Computed values

marcasite-type CuSe2, (100) surface plane, d_slab = 12.7 Å
functional: PBEsol
vacuum work function: 5.07 eV

HfSTe in P3m1, No. 156, freestanding sheet, 4 layers thick
functional: PBE+rVV10L
remark: doubtful
vacuum work function: 4.68 eV

PdNi4 in C2/m, No. 12, (100) surface plane, d_slab = 10.8 Å
functional: r2SCAN
vacuum work function: 4.61 eV

ZrTi2N3 in Immm, No. 71, (001) surface plane, d_slab = 4.6 Å
functional: PBE
vacuum work function: 3.49 eV